DFT results

| Compound | Symmetry | Case | Method | Magnetic moment [μB/atom] |
|---|---|---|---|---|
| Co₃PtNi₃(10-10) surface | P6₃/m, #176 | 11.5 Å thick film | HSE06 | 1.3 |